[GGA-PBEsol] Al6Si5 (space group R-3c, no. 167), on the lattice of Al6Ge5: calculated electronic band gap = 0.48 eV
[r²SCAN] Ga2SbAs (space group P1), Cm order with 58% unlike pairs: total energy with respect to the P3m1-ordered phase = -6.326 meV atom⁻¹
[MACE-MPA-0 (machine-learned potential)] BaAgNiAl5 (space group C2/c, no. 15): bulk modulus = 70 GPa
[r2SCAN+SOC] C14 Laves phase URe2: density of states N(E) averaged over approximately E_F ± 0.4 eV = 1.678 states/eV per atom
[PBEsol+D3] As2S2Se (space group R3m): harmonic mean of the directional hole effective masses = 0.448 m0
[HSE] Ca3In2O6 (space group I4/mmm, no. 139), at 6 GPa: calculated electronic band gap = 2.48 eV
[HSE] HfZr3Mo2Si4 (space group Amm2), -1% biaxial strain in the (001) plane: mean atomic volume = 16.6 Å3/atom
[MS-B86bl] HfPtO4 (space group Cmmm, no. 65): calculated electronic band gap = 0.73 eV
[B3PW91] lithium niobite (LiNbO2), +1.5% uniaxial strain along [1-100]: calculated electronic band gap = 2.69 eV
[r²SCAN] ZnVPO6 (space group Cm, no. 8): calculated E_g^dir = 2.515 eV
[GGA-PBEsol] SrOsF6 (space group R-3m, no. 166) (remark: without LO-TO splitting): highest-frequency Γ mode without LO–TO splitting = 634 cm⁻¹
[GFN1-xTB (tight binding)] ordered InP0.2As0.8 (space group Imm2, no. 44) (remark: without LO-TO splitting): highest-frequency Γ mode without LO–TO splitting = 331 cm⁻¹
[HSE] Pd2CuSn4 (space group R-3m, no. 166), +3% biaxial strain in the (11-20) plane, other dimensions held: calculated electronic band gap = 0.00 eV
[PET-MAD-S 1.6 (machine-learned potential)] Ir7Ga (space group Fm-3m, no. 225): polycrystalline shear modulus in the Voigt-Reuss-Hill approximation = 156.3 GPa, polycrystalline Young's modulus (Hill) = 393.3 GPa, elastic stiffness coefficient c11 = 424.0 GPa, elastic stiffness coefficient c12 = 193.9 GPa, elastic stiffness coefficient c44 = 192.0 GPa, isotropic Poisson ratio (VRH) = 0.258
[N12] ordered HgS0.75Se0.25 (space group P-4m2, no. 115): bulk modulus = 53 GPa
[r2SCAN+D3(BJ)] SbS3 (space group Cmcm, no. 63): density of states N(E) averaged over approximately E_F ± 0.2 eV = 0.523 states/eV per atom